Calculated properties

We ran DFT-PBE on tetragonal Sr2HfRuO6 (space group P4/mmm, no. 123) (+3% equibiaxial strain in (110), other strain components zero) and found that its net magnetization is 0.2 Bohr magnetons per atom.
When tetragonal MgSnZn2O4 (space group P-42m, no. 111) ([001] axis strained uniaxially by -0.8%) is calculated with mBJ, the conduction-band effective mass is 0.63 mₑ.